Computed values

PBE+D3(BJ) predicts that sulfur-site arsenic (As(S)) in HfSnSSe3 [#156] (1 out of 4) (remark: doubtful: the moment doesn't fit the electron count, so bands are partly filled on this k-mesh) has a cell spin magnetic moment of 0.889 μ_B and a largest on-site spin moment of 0.135 μ_B.

PBEsol predicts that the neutral aluminum self-interstitial (Al(i)) in ordered Ga0.5Al0.5N [#156] (supercell size: 36 atoms) has a cell spin magnetic moment of 1 μ_B and a largest on-site spin moment of 0.212 μ_B.

HSE06 gives carbon-site nitrogen (N(C)) (site 2 of 2) in 4H-SiC [#186] (1 out of 16) (remark: doubtful) a cell spin magnetic moment of 0.500 μ_B and a largest on-site spin moment of 0.007 μ_B.

rSCAN gives C substituting for As (site 1 of 2) in Ga6P3As2Sb [P3m1] (1 in 6) (remark: doubtful: the moment doesn't fit the electron count, so bands are partly filled on this k-mesh) a cell spin magnetic moment of 0.552 μ_B and a largest on-site spin moment of 0.034 μ_B.

PBE predicts that a neutral vacancy on the aluminum sublattice (V(Al)) (site 2 of 4) in ordered In0.2Al0.8P [#8] (supercell size: 30 atoms) (remark: doubtful: the moment doesn't fit the electron count, so bands are partly filled on this k-mesh) has a cell spin magnetic moment of 1.379 μ_B and a largest on-site spin moment of 0.201 μ_B.

WC predicts that selenium-site chlorine (Cl(Se)) (3-fold site) in Cu3Co3S4Se2 [#156] (x_Cl = 16.7%) (remark: doubtful) has a cell spin magnetic moment of 4.619 μ_B.

r²SCAN predicts that N substituting for O (next to 2 Sn) in Ba2ZrSnO6 [P4/mmm] (16.7% N) has a cell spin magnetic moment of 1 μ_B.

LDA predicts that the neutral indium self-interstitial (In(i)) in ScIn3O6 [#146] (supercell size: 30 atoms) (remark: doubtful) has a cell spin magnetic moment of 0.004 μ_B and a largest on-site spin moment of 0.002 μ_B.

LDA predicts that the neutral magnesium self-interstitial (Mg(i)) in ordered Mg0.5Zn0.5Se [#156] (supercell size: 36 atoms) (remark: doubtful) has a cell spin magnetic moment of 0.000 μ_B.

PBEsol gives a neutral F vacancy (4-fold site) in NaMgF3 [Pnma] (40-atom cell) a cell spin magnetic moment of 1 μ_B and a largest on-site spin moment of 0.018 μ_B.

PBE predicts that nickel-site copper (Cu(Ni)) in cubic perovskite KNiF3 (1 out of 6) has a cell spin magnetic moment of 1 μ_B and a largest on-site spin moment of 1.529 μ_B.

PBEsol predicts that oxygen-site nitrogen (N(O)) (site 1 of 2) in HfThSi2O8 [#119] (1 out of 24) has a cell spin magnetic moment of 1 μ_B and a largest on-site spin moment of 0.437 μ_B.

PBEsol gives silicon-site boron (B(Si)) (site 1 of 2) in MgSiO3 [#44] (1 out of 6) a cell spin magnetic moment of 0.990 μ_B and a largest on-site spin moment of 0.141 μ_B.

PBEsol gives the neutral nitrogen self-interstitial (N(i)) in soda niter (NaNO3) (supercell size: 30 atoms) a cell spin magnetic moment of 1 μ_B and a largest on-site spin moment of 0.277 μ_B.

PBE predicts that a neutral Sc vacancy (site 1 of 2) in Sc3In2N5 [R-3m] (30-atom cell) (remark: doubtful: the moment doesn't fit the electron count, so bands are partly filled on this k-mesh) has a cell spin magnetic moment of 1.275 μ_B and a largest on-site spin moment of 0.199 μ_B.

r²SCAN gives a neutral Cl vacancy in CoCl2 [C2/m] (36-atom cell) (remark: doubtful) a cell spin magnetic moment of 0.333 μ_B and a largest on-site spin moment of 2.606 μ_B.

LDA predicts that nitrogen-site carbon (C(N)) in willemite-II Si3N4 (1 out of 16) has a cell spin magnetic moment of 1 μ_B and a largest on-site spin moment of 0.327 μ_B.

PBE0 gives bismuth-site lead (Pb(Bi)) (site 1 of 3) in nevskite (BiSe) (1 out of 18) (remark: doubtful) a cell spin magnetic moment of 0.008 μ_B and a largest on-site spin moment of 0.001 μ_B.

PBEsol gives a neutral Te-on-Bi antisite (site 2 of 3) in a sheet of Bi3SbSe2Te4 (20-atom cell) (remark: doubtful: the moment doesn't fit the electron count, so bands are partly filled on this k-mesh) a cell spin magnetic moment of 0.551 μ_B and a largest on-site spin moment of 0.071 μ_B.

r²SCAN gives a neutral vacancy on the sodium sublattice (V(Na)) in NaHS [#11] (supercell size: 36 atoms) a cell spin magnetic moment of 0.992 μ_B and a largest on-site spin moment of 0.086 μ_B.

LDA predicts that a neutral Cl vacancy (site 3 of 4) in HfTiCl8 [P2] (30-atom cell) has a cell spin magnetic moment of 0.999 μ_B and a largest on-site spin moment of 0.786 μ_B.

PBEsol gives a neutral vacancy on the cesium sublattice (V(Cs)) in Cs2AgAlCl6 [#225] (supercell size: 40 atoms) (remark: doubtful) a cell spin magnetic moment of 1 μ_B.

r²SCAN predicts that nickel-site copper (Cu(Ni)) in CsNiCl3 [#194] (x_Cu = 25%) has a cell spin magnetic moment of 7.002 μ_B and a largest on-site spin moment of 1.579 μ_B.

r²SCAN predicts that Bi substituting for Se in YSeH [P-6m2] (1 in 8) has a cell spin magnetic moment of 0.926 μ_B and a largest on-site spin moment of 0.304 μ_B.

mBJ gives yttrium-site lead (Pb(Y)) in ScYAlN3 [#156] (1 out of 4) (remark: doubtful) a cell spin magnetic moment of 0.000 μ_B and a largest on-site spin moment of 0.000 μ_B.

PBEsol gives a neutral vacancy on the antimony sublattice (V(Sb)) in ordered Li3Sb0.5As0.5 [#166] (supercell size: 32 atoms) (remark: doubtful: the moment doesn't fit the electron count, so bands are partly filled on this k-mesh) a cell spin magnetic moment of 0.778 μ_B and a largest on-site spin moment of 0.015 μ_B.

r²SCAN predicts that a neutral vacancy on the nitrogen sublattice (V(N)) (site 9 of 16) in Si2GeN4 [#1] (supercell size: 28 atoms) (remark: doubtful) has a cell spin magnetic moment of 0.500 μ_B and a largest on-site spin moment of 0.047 μ_B.

LDA predicts that a neutral vacancy on the gallium sublattice (V(Ga)) in InGaZnO4 [#160] (supercell size: 28 atoms) has a cell spin magnetic moment of 3 μ_B and a largest on-site spin moment of 0.478 μ_B.

r2SCAN+rVV10 gives phosphorus-site germanium (Ge(P)) in Al3PAs2 [#156] (1 out of 4) (remark: doubtful) a cell spin magnetic moment of 0.445 μ_B and a largest on-site spin moment of 0.057 μ_B.

PBEsol gives selenium-site iodine (I(Se)) in MnSe [#12] (+2% (11-20) epitaxial strain, dopant fraction 1/18) (remark: doubtful) a cell spin magnetic moment of 0.000 μ_B and a largest on-site spin moment of 4.083 μ_B.

LDA gives Sb substituting for Se (next to 3 Ga) in In3GaTe2Se2 [P3m1] (1 in 8) (remark: doubtful) a cell spin magnetic moment of 0.008 μ_B and a largest on-site spin moment of 0.000 μ_B.

PBEsol predicts that arsenic-site tin (Sn(As)) in KNa2AsO4 [#121] (1 out of 4) has a cell spin magnetic moment of 1 μ_B and a largest on-site spin moment of 0.166 μ_B.